Computed values

We ran r2SCAN+rVV10 on the neutral Ta_Mo defect in TaMoS₃Te (#44) (24-site supercell) (remark: doubtful: the cells may differ in a second way, such as a distortion that only some of them made, so their differences needn't come from the stated change) and found that its near-Fermi-level density of states (DOS, window half-width ≈ 0.4 eV) is 0.346 states/eV per atom. When the neutral Ni_Co defect in CoNi₆Sb (#123) (32-site supercell) is calculated with GGA-PBEsol, the near-Fermi-level density of states (DOS, window half-width ≈ 0.4 eV) is 1.210 states/eV per atom, the spin polarization near the Fermi level is -52.28 %, the total magnetic moment per cell is 15.1 Bohr magnetons and the maximum local spin moment is 1.915 Bohr magnetons. We ran MS-PBEl on ZrTa₂MoSiGe (#5) and found that its near-Fermi-level density of states (DOS, window half-width ≈ 0.4 eV) is 0.671 states/eV per atom. When a neutral C vacancy (site 5 of 7) in Hf3Ta4C7 (P1) (42-atom cell) is calculated with vdW-DF3-opt2, the near-Fermi-level density of states (DOS, window half-width ≈ 0.4 eV) is 0.272 states/eV per atom. We ran GAM on the Ba_Sr defect (site 2 of 2) in Sr₃ScFe₂O₉ (#164) (sublattice concentration 1/9) and found that its near-Fermi-level density of states (DOS, window half-width ≈ 0.4 eV) is 0.280 states/eV per atom, its spin polarization near the Fermi level is 17.21 %, its total magnetic moment per cell is 21.14 Bohr magnetons and its maximum local spin moment is 3.079 Bohr magnetons. We ran HISS on the neutral Scᵢ defect in Sc₄GeSe₃ (#139) (32-site supercell) and found that its near-Fermi-level density of states (DOS, window half-width ≈ 0.4 eV) is 0.331 states/eV per atom. We ran GGA-PBEsol on the neutral v_Sc defect in ScZrZn₂ (#225) (32-site supercell) and found that its near-Fermi-level density of states (DOS, window half-width ≈ 0.4 eV) is 0.849 states/eV per atom. We ran r²SCAN on the As_Fe defect (next to 4 Fe and 4 Si) in D03 triiron silicide (sublattice concentration 1/24) and found that its near-Fermi-level density of states (DOS, window half-width ≈ 0.4 eV) is 0.615 states/eV per atom, its spin polarization near the Fermi level is -37.75 %, its total magnetic moment per cell is 52.19 Bohr magnetons and its maximum local spin moment is 2.743 Bohr magnetons. We ran GGA-PBEsol on Rh substituting for W in δ-WN (P-6m2) (1 in 18) and found that its near-Fermi-level density of states (DOS, window half-width ≈ 0.4 eV) is 0.439 states/eV per atom. When the Ta_V defect in BaRuV₂O₈ (#164) (sublattice concentration 1/6) is calculated with HSE06, the near-Fermi-level density of states (DOS, window half-width ≈ 0.4 eV) is 0.001 states/eV per atom, the total magnetic moment per cell is 6 Bohr magnetons and the maximum local spin moment is 1.257 Bohr magnetons. When Sc₄Cu₂ZnAl (#166) is calculated with HSE06, the near-Fermi-level density of states (DOS, window half-width ≈ 0.4 eV) is 0.535 states/eV per atom. We ran optB88-vdW on the Pt_Rh defect (site 2 of 3) in La₂Rh₄AgAs₃ (#21) (sublattice concentration 1/12) and found that its near-Fermi-level density of states (DOS, window half-width ≈ 0.4 eV) is 0.591 states/eV per atom. We ran HSE12 on the neutral v_Sb defect (site 1 of 2) in Y₄Sb₃S (#65) (32-site supercell) and found that its near-Fermi-level density of states (DOS, window half-width ≈ 0.4 eV) is 0.271 states/eV per atom. We ran GGA-PBEsol on the Au_Ir defect in ZrIr₂Zn (#225) (sublattice concentration 1/16) and found that its near-Fermi-level density of states (DOS, window half-width ≈ 0.4 eV) is 0.355 states/eV per atom. When the neutral v_Mg defect (next to 4 Ag and 4 Mg) in Mg₂LaAg (#216) (64-site supercell) is calculated with HSE06, the near-Fermi-level density of states (DOS, window half-width ≈ 0.4 eV) is 0.541 states/eV per atom. We ran HSE06 on the neutral Oᵢ defect in NbCo₄Ag (#216) (24-site supercell) and found that its near-Fermi-level density of states (DOS, window half-width ≈ 0.4 eV) is 0.298 states/eV per atom, its spin polarization near the Fermi level is -4.86 %, its total magnetic moment per cell is 24.96 Bohr magnetons and its maximum local spin moment is 2.089 Bohr magnetons.